r²SCAN run on TiN in P-6m2, lattice parameters set to WN values finished: net magnetic moment μ = 0.44 μB per atom
vdW-DF-C09 run on Fe in I4/mmm, (001) in-plane biaxial strain of -1% finished: net magnetic moment μ = 0.00 μB per atom [experimental value: Fe (bct, I4/mmm): saturation moment per atom 2.2 μB (40 K, 0.8 nm film on MgO(001), Au capped, polarised neutron reflection)]
PBE+U run on CaCoCr3O8 in R-3m finished: net magnetic moment μ = 0.54 μB per atom
PW91 run on CuAlCr4S8 in F-43m finished: net magnetic moment μ = 0.85 μB per atom
GGA-PBEsol run on Co3Pd2 in I4/mmm, ↑↓↑↓ spin stacking of (110) planes finished: net magnetic moment μ = 0.00 μB per atom
GGA-PBE run on TiVO4 in P21/c finished: net magnetic moment μ = 0.17 μB per atom
r²SCAN run on Gd2SiWO8 in I-4 finished: net magnetic moment μ = 1.17 μB per atom
GGA-PBEsol run on CuSnO3 in R-3 (remark: not the ground state) finished: net magnetic moment μ = 0.00 μB per atom
GGA-PBEsol run on Li3Mn2Zn3 in P4mm finished: net magnetic moment μ = 0.90 μB per atom
WC run on Fe9Ga2Al in I4/mmm finished: net magnetic moment μ = 1.56 μB per atom
r²SCAN run on Rb2Mn3GeF12 in R-3m finished: net magnetic moment μ = 0.28 μB per atom
PBE+U run on Ca2MgV2O7 in Cmc21 finished: net magnetic moment μ = 0.00 μB per atom
GGA-PBEsol run on CoRh2O4 in Fd-3m, +2% biaxial strain in the (001) plane, other dimensions held finished: net magnetic moment μ = 0.00 μB per atom
rSCAN run on HfV4S5Se5 in P3m1, at p = 2 GPa finished: net magnetic moment μ = 0.28 μB per atom
GGA-PBE run on Co3RuSi4 in R3 finished: net magnetic moment μ = 0.11 μB per atom
r²SCAN run on Mn3FeGe2O8 in Imma finished: net magnetic moment μ = 0.07 μB per atom
PBE+U run on SrAgCrF7 in C2 finished: net magnetic moment μ = 0.30 μB per atom
vdW-DF-C09 run on Mn2CoAgSb2 in R3m, -2% [11-20] uniaxial strain finished: net magnetic moment μ = 1.34 μB per atom
GGA-PBE run on Mn2AlC2 in Cmmm finished: net magnetic moment μ = 0.16 μB per atom
optB88-vdW run on Co2TiAg in Pmm2 finished: net magnetic moment μ = 0.26 μB per atom
GGA-PBEsol run on Hf3V2 in P3m1 (remark: doubtful) finished: net magnetic moment μ = 0.26 μB per atom
PBE+U run on Sr5Co2MnO10 in Cm finished: net magnetic moment μ = 0.61 μB per atom
PBE+U run on Rb4Fe2O5 in C2/c finished: net magnetic moment μ = 0.00 μB per atom
PBE+D3(BJ) run on AlVO2Se2 in P-6m2 (remark: doubtful) finished: net magnetic moment μ = 0.07 μB per atom